Computed values

Calculations on La_Zr-N_O in monoclinic zirconium dioxide (space group P2₁/c) (charge +1, spin 1/2, on the O site with 3 Zr at a mean 2.09 Å, about C1 symmetry, nucleus: O with 1 N at 1.38 Å and 3 Zr at 2.29 to 2.33 Å, 1.38 Å from the atom with the most spin) with r2SCAN on HSE06 geometries (remark: in a test radical the isotropic part was over 25% off the all-electron value) yield a ¹⁷O hyperfine coupling (A_xx + A_yy + A_zz)/3 of -24.4 MHz and an anisotropic ¹⁷O hyperfine coupling constant b (A∥ = a + 2b) of -23.1 MHz.

With DD-PBE0 on HSE06 geometries, we obtain for Nb_Hf-v_O in m-hafnia (charge -1, spin 1, on the O site with 4 Hf at a mean 2.20 Å, about C1 symmetry, nucleus: O with 2 Hf at 2.00 to 2.07 Å and 1 Nb at 2.14 Å, 2.14 Å from the atom with the most spin) a ¹⁷O hyperfine coupling (A_xx + A_yy + A_zz)/3 of 2.25 MHz, an anisotropic ¹⁷O hyperfine coupling constant b (A∥ = a + 2b) of -1.92 MHz, an oxygen-17 quadrupole coupling constant (QCC) of -1.35 MHz and a spin density integrated over the atom's Voronoi cell of 0.076 electrons.

With PBEsol on HSE06 geometries, we obtain for Sr_Hf-Sr_Hf in HfZrO₄ (HZO) (space group Pc) (polar orthorhombic phase, Hf and Zr in alternate (001) planes, charge -1, spin 1/2, about C1 symmetry, nucleus: O with 1 O at 2.06 Å, 1 Hf at 2.11 Å, 1 Zr at 2.11 Å and 1 Sr at 2.28 Å, with the most spin) (remark: this charge is never the stable one) a ¹⁷O hyperfine coupling (A_xx + A_yy + A_zz)/3 of -42.9 MHz, an anisotropic ¹⁷O hyperfine coupling constant b (A∥ = a + 2b) of -77.9 MHz, an oxygen-17 quadrupole coupling constant (QCC) of -7.16 MHz and a spin density integrated over the atom's Voronoi cell of 0.492 electrons.

Calculations on Cl_O-Ga_Al in α-aluminum oxide (charge +2, spin 1/2, about C1 symmetry, nucleus: O with 3 Al at 1.86 to 2.01 Å, with the most spin) with r2SCAN on HSE06 geometries (remark: in a test radical the isotropic part was over 25% off the all-electron value) yield a ¹⁷O hyperfine coupling (A_xx + A_yy + A_zz)/3 of -77.8 MHz and an anisotropic ¹⁷O hyperfine coupling constant b (A∥ = a + 2b) of -86.1 MHz.

With DD-PBE0 on HSE06 geometries, we obtain for Li on Ga's site next to Si on Ga's site in beta-Ga2O3 (space group C2/m) (charge +1, spin 1, on the Ga site with 4 O at a mean 1.84 Å and the Ga site with 4 O at a mean 1.84 Å, about C1 symmetry, nucleus: O with 3 Ga at 1.85 to 2.00 Å, 4.93 Å from the atom with the most spin) a ¹⁷O hyperfine coupling (A_xx + A_yy + A_zz)/3 of -16.2 MHz, an anisotropic ¹⁷O hyperfine coupling constant b (A∥ = a + 2b) of -10.7 MHz, an oxygen-17 quadrupole coupling constant (QCC) of 3.62 MHz and a spin density integrated over the atom's Voronoi cell of 0.120 electrons.

Calculations on Al_Si-Sn_Si in α-quartz silicon dioxide (charge +1, spin 1, about C1 symmetry, nucleus: O with 1 Si at 1.61 Å and 1 Al at 1.67 Å, 2.83 Å from the atom with the most spin) with r2SCAN on HSE06 geometries (remark: HSE06, which gave the structure, may spread the hole too far; in a test radical the isotropic part was over 25% off the all-electron value) yield a ¹⁷O hyperfine coupling (A_xx + A_yy + A_zz)/3 of -7.92 MHz and an anisotropic ¹⁷O hyperfine coupling constant b (A∥ = a + 2b) of -8.46 MHz.

With PBEsol on HSE06 geometries, we obtain for v_O-v_O in ZrSiO₄ (zirconium orthosilicate) (space group I4₁/amd) (charge -3, spin 1/2, about C1 symmetry, nucleus: O with 1 Si at 1.70 Å and 2 Zr at 2.10 to 2.20 Å, 3.8 Å from the atom with the most spin) a ¹⁷O hyperfine coupling (A_xx + A_yy + A_zz)/3 of -15.5 MHz, an anisotropic ¹⁷O hyperfine coupling constant b (A∥ = a + 2b) of -1.80 MHz and a spin density integrated over the atom's Voronoi cell of 0.014 electrons.

Calculations on Ga_Mg-v_Mg in periclase (magnesia) (charge 0, spin 1/2, about Cs symmetry, nucleus: O with 5 Mg at 2.00 to 2.06 Å, 3.05 Å from the atom with the most spin, mean of 2 alike) with PBEsol on HSE06 geometries (remark: HSE06, which gave the structure, may spread the hole too far) yield a ¹⁷O hyperfine coupling (A_xx + A_yy + A_zz)/3 of -2.65 MHz, an anisotropic ¹⁷O hyperfine coupling constant b (A∥ = a + 2b) of -9.64 MHz, an oxygen-17 quadrupole coupling constant (QCC) of 1.05 MHz and a spin density integrated over the atom's Voronoi cell of 0.064 electrons.

With PBEsol on HSE06 geometries, we obtain for Zr on La's site next to interstitial O in hexagonal La2O3 (space group P-3m1) (charge +2, spin 1/2, about C1 symmetry, nucleus: O with 4 La at 2.36 to 2.45 Å, 3.78 Å from the atom with the most spin) a ¹⁷O hyperfine coupling (A_xx + A_yy + A_zz)/3 of -3.00 MHz, an anisotropic ¹⁷O hyperfine coupling constant b (A∥ = a + 2b) of -5.02 MHz, an oxygen-17 quadrupole coupling constant (QCC) of -0.60 MHz and a spin density integrated over the atom's Voronoi cell of 0.032 electrons.

Calculations on the La_Hf defect in zircon-type hafnium orthosilicate (charge +1, spin 1, about C1 symmetry, nucleus: O with 1 Si at 1.65 Å and 2 Hf at 2.16 to 2.29 Å, 2.26 Å from the atom with the most spin) with r2SCAN on HSE06 geometries (remark: the defect's images may have set the spin's place; in a test radical the isotropic part was over 25% off the all-electron value) yield a ¹⁷O hyperfine coupling (A_xx + A_yy + A_zz)/3 of -30.6 MHz and an anisotropic ¹⁷O hyperfine coupling constant b (A∥ = a + 2b) of -25.3 MHz.